First-principles data

Formula & System & Theory & Remark & Change in adsorption energy from the clean surface (positive if weaker) [eV] \\
\hline
C2H5 adsorbed on Mo(110) precovered with 2.9 (CH3)3CN per nm² & 1.75 nm² cell & r2SCAN+rVV10//rev-vdW-DF2 & the same calculation in rev-vdW-DF2 missed its lab check on clean surfaces; the clean surface's cell may differ in width & 0.30 \\
Al(CH3)3 adsorbed on Rh(111) precovered with 1.3 acac per nm² & 1.57 nm² cell, acac: acetylacetonate & rev-vdW-DF2 & this method missed its lab check on clean surfaces; the clean surface's cell may differ in width & 0.06 \\
SiH3 adsorbed on Ru(0001) precovered with 3.1 Me-amd per nm² & 1.59 nm² cell, Me-amd: N,N'-dimethylacetamidinate & optB88-vdW//rev-vdW-DF2 & the same calculation in rev-vdW-DF2 missed its lab check on clean surfaces; the clean surface's cell may differ in width & 0.58 \\
H2 adsorbed on (111)-oriented iridium after prior adsorption of 1.2 C₅H₅ groups per nm² & slab area 1.61 × 10⁻¹⁴ cm² per cell & RPBE//rev-vdW-DF2 & the same calculation in rev-vdW-DF2 missed its lab check on clean surfaces; the clean surface's cell may differ in width & -0.01 \\
Al(N(CH3)2)3 adsorbed on Al-terminated θ-CuAl2(001) precovered with 8.2 Cl per nm² & slab area 1.83 × 10⁻¹⁴ cm² per cell & RPBE//rev-vdW-DF2 & the same calculation in rev-vdW-DF2 missed its lab check on clean surfaces; the surface itself rearranges; it binds differently on the clean surface & 1.42 \\